PBEsol gives an antimony dopant on a lead site (site 1 of 3) in ordered PbS0.2Se0.8 [C2/m, #12] (1 out of 15) a substitution energy of 1.15 eV. PBEsol gives Ge substituting for As in Nb6AlAs [Pm-3] (1 in 4) a substitution energy of 0.34 eV. PBE+D3(BJ) gives Ge substituting for As in RhAsI [P3m1] (1 in 9) a substitution energy of 0.24 eV. PBE predicts that a vanadium dopant on a tin site in SnHfO4 [P-4m2, #115] (1 out of 4) has a substitution energy of -1.60 eV. PET-OMat-S (machine-learned potential) gives a nickel dopant on a lithium site (3-fold site) in SnCaLi [P-6m2, #187] (1 out of 12) a substitution energy of 0.82 eV. PBE gives a phosphorus dopant on an oxygen site (site 3 of 4) in ScLuSi2O7 [C2, #5] (1 out of 21) (remark: doubtful: it includes the strain energy of another functional's geometry) a substitution energy of 6.82 eV. PET-OMAD-S (machine-learned potential) gives a niobium dopant on a tungsten site in WIrO5 [Amm2, #38] (1 out of 4) a substitution energy of -1.85 eV. PET-OMAD-S (machine-learned potential) gives Si substituting for Ge in LiBe2PbGe [P4/nmm] (1 in 6) a substitution energy of 0.00 eV. PBEsol gives a zirconium dopant on a potassium site in Bi2K [I41/amd, #141] ((001)-oriented, in-plane biaxial strain of +3.6%, 1 of 8 sites doped) (remark: doubtful) a substitution energy of 2.30 eV. PET-OMat-S (machine-learned potential) gives a titanium dopant on a zirconium site in tetragonal ZrO2 (1 out of 8) a substitution energy of 1.49 eV. LDA gives a hafnium dopant on a niobium site (site 2 of 2) in Nb2YLaO8 [C2, #5] (1 out of 4) (remark: doubtful: it includes the strain energy of another functional's geometry) a substitution energy of 1.02 eV. PBEsol predicts that a hydrogen dopant on an oxygen site in thorianite (ThO2) (1 out of 16) has a substitution energy of 6.06 eV. PET-MAD-S 1.6 (machine-learned potential) gives a cadmium dopant on a silver site in Ag2La [Imma, #74] (1 out of 16) a substitution energy of -0.19 eV. LDA gives a copper dopant on a magnesium site in SnMgSSe [R3m, #160] (1 out of 7) a substitution energy of 2.52 eV. MACE-MPA-0 (machine-learned potential) gives Ge substituting for B in w-BN [P63mc] (1 in 18) a substitution energy of 7.17 eV. PET-OMat-S (machine-learned potential) predicts that a tungsten dopant on a titanium site in TiZrHfN3 [P3m1, #156] (1 out of 4) has a substitution energy of 3.35 eV. PBE predicts that Y substituting for Sr in KSrVO4 [Pnma] (1 in 4) has a substitution energy of 0.30 eV. PBEsol predicts that a boron dopant on a carbon site (site 3 of 5) in ordered Sn0.2Si0.8C [P3m1, #156] (1 out of 20) (remark: doubtful) has a substitution energy of 1.70 eV. AM05 predicts that Zn substituting for In (site 3 of 4) in In4GaAs2Sb3 [Cm] (1 in 12) (remark: doubtful: it includes the strain energy of another functional's geometry) has a substitution energy of 0.35 eV. PET-OMat-S (machine-learned potential) gives an iron dopant on a platinum site in PtCs2H6 [Fm-3m, #225] (1 out of 4) a substitution energy of 3.04 eV. LDA gives Ge substituting for Al in ScAlO3 [R3c] (1 in 8) (remark: doubtful: it includes the strain energy of another functional's geometry) a substitution energy of 6.19 eV. TPSS gives a gallium dopant on a germanium site (site 1 of 2) in HfGe2SiO8 [Pmmm, #47] (1 out of 6) (remark: doubtful: it includes the strain energy of another functional's geometry) a substitution energy of 0.84 eV. r2SCAN+D4+SOC gives an aluminum dopant on a zinc site in ordered Mg0.5Zn0.5O [R-3m, #166] (1 out of 8) (remark: doubtful: it includes the strain energy of another functional's geometry) a substitution energy of -1.14 eV. PBE predicts that a niobium dopant on a hafnium site (site 1 of 2) in HfSiC2 [Cm, #8] (at a (11-20) biaxial strain of -1.5% (ordered structure's axes), site fraction 1/8) has a substitution energy of 0.53 eV. PET-OMat-S (machine-learned potential) predicts that an arsenic dopant on a tellurium site in Hf3Se4Te2 [P-3m1, #164] (1 out of 8) (remark: doubtful: it includes the strain energy of another functional's geometry) has a substitution energy of 0.77 eV. r2SCAN predicts that an antimony dopant on a germanium site (site 2 of 3) in ordered Si2.5Ge1.5C [Cm, #8] (1 out of 9) has a substitution energy of 1.37 eV. PBE+D3(BJ) gives a tantalum dopant on a molybdenum site in MoNbS4 [P-6m2, #187] (1 out of 4) a substitution energy of -0.56 eV. MACE-MPA-0 (machine-learned potential) predicts that a gold dopant on a rhodium site in CuAl2-type RhZr2 (1 out of 8) has a substitution energy of 0.61 eV. PBE gives Ge substituting for B (next to 1 N) in B2NP [R3m] (1 in 26) (remark: doubtful: it includes the strain energy of another functional's geometry) a substitution energy of 5.77 eV. PBEsol predicts that a zinc dopant on a lithium site in Ta2PbLi2O7 [I4/mmm, #139] (1 out of 4) has a substitution energy of 2.82 eV. PBE+D3 gives S substituting for Se in beta-InSe [P63/mmc] (1 in 16) (remark: doubtful: it includes the strain energy of another functional's geometry) a substitution energy of -0.10 eV. LDA predicts that Al substituting for Zn in MgCdZnO3 [Cm] (1 in 6) (remark: doubtful: it includes the strain energy of another functional's geometry) has a substitution energy of -3.72 eV.